Sr2TeSe2 [No. 139], external pressure of 2 GPa; r2SCAN; average volume per atom 29.6 Å^3/atom